| crystal | space group | functional | result |
|---|---|---|---|
| RhSn2 | Fm-3m | DFT-LDA | near-Fermi-level density of states (DOS, window half-width ≈ 0.2 eV) 0.390 states/eV per atom; average electron speed at the Fermi level 8.205 10⁵ m/s; polycrystalline shear modulus in the Voigt-Reuss-Hill approximation 34.29 GPa; E<sub>Hill</sub> 94.08 GPa; C<sub>11</sub> 172.3 GPa; C<sub>12</sub> 97.49 GPa |
| rhombohedral NaN<sub>3</sub> | R-3m, No. 166 | GGA-PBEsol | atomic volume 14.6 Å^3/atom |